First-principles data

Al3GeSr [P4/mmm] by DFT-r2SCAN => surface energy of the lowest termination of the easiest face 0.44 J/m²
BOF [Pca21] by DFT-r2SCAN => volume 9.6 Å³ per atom
BiO6ScSr2 [P2_1/c] by r2SCANh => volume 13.7 Å³ per atom
O10Ti3W2 [P2_1/c] by r2SCAN+U => formation energy -2.76 eV per atom
AsCdK [P4/nmm] by DFT-r2SCAN => net magnetic moment 0.00 μB per atom
AgCuRu2Sc2Zr [I4mm] by DFT-r2SCAN => bulk modulus 140 GPa
Ca4ThGe3 [P-31m], (0001) surface by DFT-r2SCAN => surface energy 0.69 J/m²
AlZr8 [I4/mmm] by DFT-r2SCAN => volume 22.4 Å³ per atom
CuO2Tm [P2/c] by DFT-HSE06 (remark: 4f levels left out) => computed band gap 2.90 eV
TcAs23Te24Se24 [P1] by r2SCAN+rVV10 => largest atomic moment 1.34 μB, magnetisation 0.00 T, lead of parallel spins over the best other order -3 meV per magnetic atom
CaPd7 [P6_3/mmc], C in an interstitial position (C(i)) by DFT-r2SCAN => binding energy of one added C atom -0.07 eV, volume that one added C atom takes up 8.2 Å³
ordered Sn0.25Ge0.5Si0.25 [I-42d] by DFT-HSE06 => formation energy 0.04 eV per atom